First-principles data

Ca2ZrO4 (space group Pbca) was studied in r2SCAN+rVV10 with PBEsol's Born charges and ε∞, where its static permittivity (at 0 K) equals 20.1.
Within r2SCAN+rVV10 with PBEsol's Born charges and ε∞, orthorhombic samarium aluminate is found to have a static permittivity (at 0 K) of 19.7.
Within r2SCAN+rVV10 with PBEsol's Born charges and ε∞, orthorhombic perovskite strontium hafnate (space group Pnma) is found to have a static permittivity (at 0 K) of 27.5.
Within DFT-PBEsol, Sr2SnO4 (space group P42/ncm) is found to have a static permittivity (at 0 K) of 14.9.
Within DFT-PBEsol, Sr4Hf3O10 (space group P2_1/c) (remark: the Ruddlesden-Popper cell can't hold tilts that may lower it) is found to have a static permittivity (at 0 K) of 26.2.
Within DFT (LDA), calcium metagermanate perovskite (space group Pnma) is found to have a static permittivity (at 0 K) of 17.6.
Ca4Zr3O10 (space group P21/c) was studied in r2SCAN+rVV10 with PBEsol's Born charges and ε∞ (remark: the Ruddlesden-Popper cell can't hold tilts that may lower it), where its static permittivity (at 0 K) equals 25.1.
CdTiO3 (space group Pna21) was studied in r2SCAN+rVV10 with PBEsol's Born charges and ε∞ (remark: this method missed its lab check; the cell is polar, so this may be a frozen ferroelectric's response), where its static permittivity (at 0 K) equals 167.0.
Within DFT (LDA), lead zirconate (space group R3c) (remark: not checked against measurements; the cell is polar, so this may be a frozen ferroelectric's response) is found to have a static permittivity (at 0 K) of 67.3.
anatase-type tin dioxide was studied in r2SCAN+rVV10 with PBEsol's Born charges and ε∞ (remark: this method missed its lab check), where its static permittivity (at 0 K) equals 9.2.
orthorhombic perovskite strontium stannate (space group Pnma) was studied in DFT (LDA), where its static permittivity (at 0 K) equals 16.0.
K2NiF4-type barium orthostannate was studied in DFT-PBEsol, where its static permittivity (at 0 K) equals 20.0.